r2SCAN+U+rVV10 gives RbAg2CrCl8 (P-1, No. 2) an electron density of states mass of 11 m_e, an effective density of conduction states at 300 K of 9.1e+20 per cm³, a distance to the next conduction band of its spin of 0.12 eV, a hole mass of 4.1 m_e, a hole density of states mass of 6.8 m_e and an effective density of valence states at 300 K of 4.4e+20 per cm³.

r2SCAN+rVV10 gives Na2TlRhCl6 (R3, No. 146) a volume of 25.0 Å³ per atom.

r2SCAN meta-GGA gives SrLaPdPt (Amm2, No. 38) (remark: metallic, and in good metals electrons carry most of the heat) a bulk over shear modulus of 2.47, a longitudinal sound speed of 3.24 km/s, a transverse sound speed of 1.66 km/s, a mean sound speed of 1.86 km/s, a Debye temperature of 187 K and a minimum lattice thermal conductivity of 0.42 W/(m K).

r2SCAN meta-GGA predicts that 119Sn Mössbauer spectroscopy of Sr3GaSn3 (C2/m, No. 12) has a mean isomer shift against CaSnO3 or SnO2 of 2.05 mm/s.

r2SCAN meta-GGA gives CsRh(HF2)F4 (P-1, No. 2) a field gradient Vzz (Cs) of -5.85 ×10²¹ V/m², a field gradient's asymmetry (Cs) of 0.32, a quadrupole coupling size (Cs) of 0.485 MHz, a highest NQR line (Cs) of 0.103 MHz, a field gradient Vzz (Rh) of -11.3 ×10²¹ V/m² and a field gradient's asymmetry (Rh) of 0.17.

r2SCAN meta-GGA predicts that MnRhPd6 (C2/m, No. 12) has a field gradient Vzz (Mn) of -0.46 ×10²¹ V/m², a field gradient's asymmetry (Mn) of 0.09, a quadrupole coupling size (Mn) of 3.70 MHz, a highest NQR line (Mn) of 1.11 MHz, a field gradient Vzz (Rh) of -0.70 ×10²¹ V/m² and a field gradient's asymmetry (Rh) of 0.10.

r2SCAN+U gives Ca3Cr2Si4O14 (C2/c, No. 15) a bulk modulus of 113 GPa.

r2SCAN meta-GGA gives UNi4In (F-43m, No. 216) a states at the Fermi level per eV per atom of its element (U 6d) of 0.33, a states at the Fermi level per eV per atom of its element (U 5f) of 1.57, a states at the Fermi level per eV per atom of its element (Ni 3d) of 0.79, a states at the Fermi level per eV per atom of its element (In 5s) of 0.014 and a states at the Fermi level per eV per atom of its element (In 5p) of 0.39.

r2SCAN shifted to the HSE06 gap gives Ag3AlS3 (P2_1/c, No. 14) a refractive index at long wavelengths of 2.55, an electronic permittivity of 6.50, a refractive index at 589 nm of 2.82, a birefringence at long wavelengths of 0.137, a birefringence at 589 nm of 0.222 and an onset of direct absorption at 1 per μm of 1.94 eV.

r2SCAN meta-GGA predicts that CoGeSe (P2_1, No. 4) has a distance to the next valence band of 0.14 eV.

r2SCAN+rVV10 predicts that BaHoCuTe3 (Cmcm, No. 63) has a formation energy of -1.47 eV per atom.

r2SCAN+U predicts that BaNiFeF7 (Cc, No. 9) has a quadrupole coupling size (Ni) of 8.84 MHz, a highest NQR line (Ni) of 4.43 MHz, a field gradient Vzz (Fe) of -3.88 ×10²¹ V/m² and a field gradient's asymmetry (Fe) of 0.22.

HSE06 hybrid DFT gives CsSrI3 (cesium strontium iodide) (Cmcm, No. 63) a computed band gap of 4.77 eV.

r2SCAN meta-GGA gives zeta-Fe2N-type ditungsten carbide a mean interband ε2 from 800 to 2500 nm of 50.

r2SCAN meta-GGA gives Sr2Ca7Mg2 (C2/m, No. 12) a volume of 41.5 Å³ per atom.

r2SCAN+rVV10 gives Ba2LaSe3 (P-3m1, No. 164) a permittivity at 633 nm (ε1) of 1.7 and a permittivity at 633 nm (ε2) of 1.5.

r2SCAN meta-GGA gives CsBe2(HPO4)(PO4) (P-1, No. 2) an elastic constant (C24) of 16.4 GPa, an elastic constant (C25) of 5.1 GPa, an elastic constant (C26) of -1.1 GPa, an elastic constant (C34) of 12.7 GPa, an elastic constant (C35) of 4.3 GPa and an elastic constant (C36) of 2.8 GPa.

r2SCAN meta-GGA gives MnNi9Al2 (P4/mmm, No. 123) a quadrupole coupling size (Al) of 0.185 MHz and a highest NQR line (Al) of 0.055 MHz.

r2SCAN+rVV10 gives Hg3SbBr (R-3c, No. 167) a states at Fermi level with spin-orbit coupling of 0.22 per eV per atom.

HSE06 hybrid DFT predicts that FeV4O12 (P1) has a computed least direct gap of 2.74 eV.

r2SCAN meta-GGA gives Mg2In5 (C2/c, No. 15) a mean Bader basin volume (Mg) of 8.8 Å³ and a mean Bader basin volume (In) of 30.7 Å³.

r2SCAN meta-GGA predicts that La2Pd4Si3P (P4mm) has a reflectance (450 nm) of 41 %, a reflectance (550 nm) of 43 %, a reflectance (633 nm) of 45 % and a reflectance (650 nm) of 46 %.

r2SCAN+rVV10 gives Tl2MnCrS4 (Fddd, No. 70) an electron mass (along a) of 0.87 m_e, an electron mass (along b) of 1.4 m_e and an electron mass (along c) of 13 m_e.

r2SCAN meta-GGA predicts that GaCrRhO6 (P4_2nm, No. 102) has a quadrupole coupling size (Cr) of 21.1 MHz, a highest NQR line (Cr) of 12.0 MHz, a field gradient Vzz (Rh) of 11.1 ×10²¹ V/m² and a field gradient's asymmetry (Rh) of 0.22.